Task: estimate the PBE result for Pt4SiGe (I41/amd) (remark: doubtful: it includes the strain energy of another functional's geometry).
Answer: enthalpy of mixing ΔH_mix from the I4/mmm end members Pt2Si and Pt2Ge 12.66 meV/atom